First-principles data

| Formula | Space group | Theory | E_form [eV atom⁻¹] |
|---|---|---|---|
| LiSb3O8 | P21/c, monoclinic | DFT (r2SCAN) | -1.66 |
| TiNiH | P4/mmm, tetragonal | DFT (r2SCAN) | -0.36 |
| beryllium diphosphate | C2, monoclinic | r²SCAN+rVV10 | -2.65 |
| TlInSiF6 | P3m1, trigonal | r²SCAN+rVV10 | -2.83 |